Simulation summary

HSE06 run on Ag2Ge3Br8 in C2/m finished: computed smallest direct band-gap energy Eg,dir = 2.96 eV, computed SOC-corrected band gap = 2.75 eV
HSE06 run on Al2TeSe2 in I41md, #109 finished: computed smallest direct band-gap energy Eg,dir = 3.40 eV, computed SOC-corrected band gap = 3.14 eV, computed smallest same-k valence-to-conduction gap with SOC = 3.20 eV
HSE06 run on KLu(C2O4)2·4H2O in I41/a, #88 finished: computed smallest direct band-gap energy Eg,dir = 5.31 eV, computed SOC-corrected band gap = 5.28 eV
HSE06 run on SrCd4O5 in I4/m finished: computed smallest direct band-gap energy Eg,dir = 2.27 eV, computed SOC-corrected band gap = 1.64 eV
HSE06 run on K3CaCr2O8H in C2/m finished: computed smallest direct band-gap energy Eg,dir = 2.47 eV
HSE06 run on C11H13ClN2O in P-1, #2 finished: computed smallest direct band-gap energy Eg,dir = 3.98 eV, computed SOC-corrected band gap = 3.98 eV
r2SCAN run on La2InAlO6 in P21/c finished: computed smallest direct band-gap energy Eg,dir = 4.99 eV
HSE06 run on FeTiO3 (iron(II) titanate) in P1, #1 finished: computed smallest direct band-gap energy Eg,dir = 2.57 eV
r²SCAN+rVV10 run on Ba8As5H in I-4, #82 finished: computed smallest direct band-gap energy Eg,dir = 1.51 eV
r²SCAN+U run on Cs4CuGe2O7 in P-1 finished: computed smallest direct band-gap energy Eg,dir = 2.27 eV
r²SCAN+rVV10 run on CsTaVS5 in P-1, #2 finished: computed smallest direct band-gap energy Eg,dir = 0.54 eV, computed SOC-corrected band gap = 0.50 eV
HSE06 run on Ca3Cu2O5 in Immm, #71 finished: computed smallest direct band-gap energy Eg,dir = 3.49 eV